Calculations on NbRh5 [Cmmm] with r2SCAN-L (remark: doubtful: it includes the strain energy of another functional's geometry) yield a formation energy from the elements of -0.34 eV per atom.

With DFT-HSE06, we obtain for FePdNi6 [P4/mmm] (remark: doubtful) a formation energy from the elements of -0.14 eV per atom.